formula & space group & case & theory & result \\
\hline
WNb6 & I4/mmm & - & mBEEF & electronic DOS in a window of about ±0.2 eV centered on the Fermi energy 1.289 states/eV per atom \\
Ga2SeTe2 & R3m & - & DFT-LDA & electronic DOS in a window of about ±0.2 eV centered on the Fermi energy 0.395 states/eV per atom \\
YPd$_2$Al & P6$_3$/mmc & +2% biaxial strain in the (0001) plane & BLYP & electronic DOS in a window of about ±0.2 eV centered on the Fermi energy 0.579 states/eV per atom; mean in-plane normal stress in the tension-positive convention 2.880 GPa \\
Cu$_3$Co$_4$Ru & Cm & - & DFT (PBEsol) & electronic DOS in a window of about ±0.2 eV centered on the Fermi energy 0.967 states/eV per atom; spin polarization near E$_F$ -56.39 %; largest single-site spin moment (m$_{max}$) 1.712 μB \\
Ga$_3$Al$_2$PSb$_4$ & R3m & -1.2% uniaxial strain along [11-20] & DFT-LDA & electronic DOS in a window of about ±0.2 eV centered on the Fermi energy 0.033 states/eV per atom \\
NbWMoS$_6$ & P3m1 & - & HSEsol+SOC & electronic DOS in a window of about ±0.2 eV centered on the Fermi energy 0.228 states/eV per atom \\
TiNbSn2As2 & P4mm & +1.5% biaxial strain in the (001) plane & AM05 & electronic DOS in a window of about ±0.2 eV centered on the Fermi energy 0.371 states/eV per atom \\
NiAs-type TiS & - & - & DFT-LDA & electronic DOS in a window of about ±0.2 eV centered on the Fermi energy 0.662 states/eV per atom; mean magnitude of the group velocity on the Fermi surface 2.655 10⁵ m/s \\